* rhombohedral ordered Sn0.5Ge0.25Si0.25 in R3m: PET-MAD-S 1.6 (machine-learned potential) (remark: without LO-TO splitting) highest phonon wavenumber at q = 0 (without LO–TO splitting) 362 cm-1
* tetragonal Co2PtFe4 in I4mm: SevenNet-l3i5 (machine-learned potential) (remark: without LO-TO splitting) highest phonon wavenumber at q = 0 (without LO–TO splitting) 289 cm-1